First-principles data

| compound | space group | method | calculated band gap [eV] | expt. |
|---|---|---|---|---|
| cristobalite-type aluminum phosphate | I-4, No. 82 | DFT (PBE) | 5.66 | AlPO4 (phase not stated): optical gap = 8.1 eV |